Formula & Symmetry & Theory & Result \\
\hline
Ti$_{2}$CoPd$_{5}$ & Cmcm & GGA-PBEsol & V/N 14 Å³/atom \\
RuIrO5 & Pmn21 & r2SCAN+rVV10 & ρ$_{calc}$ 7.84 g/cm^3; signed distance to the hull of all other phases (positive above) 25 meV per atom; cohesive energy (E$_{coh}$) 5.03 eV atom⁻¹; density of states at the Fermi level 0.30 per eV per atom \\
Ti3BO & Cmcm & r²SCAN & ρ$_{calc}$ 4.90 g/cm^3; signed distance to the hull of all other phases (positive above) 108 meV per atom; cohesive energy (E$_{coh}$) 6.06 eV atom⁻¹; density of states at the Fermi level 0.51 per eV per atom \\
Cu$_{7}$MgRh$_{6}$O$_{14}$ & P-1 & PBEsol+DMFT at 600 K, paramagnetic & effective mass enhancement from dynamical mean-field theory 1.01; DMFT Sommerfeld coefficient C$_{el}$/T per formula unit 45.6 mJ/(mol K²); highest DMFT-calculated instantaneous local moment along the quantization axis 1.02 μ_B; largest dynamically screened local magnetic moment along a single axis in the paramagnetic phase (DMFT) 0.05 μ_B; charge gap of the paramagnetic DMFT solution 0.0 eV \\